DFT results

Hg3Se2Te in No. 157 / MACE-MPA-0 (machine-learned potential) / average volume per atom: 33 Å³/atom
Zr6N5 (zirconium nitride) in No. 12 / DFT (PBEsol) / compression modulus: 229 GPa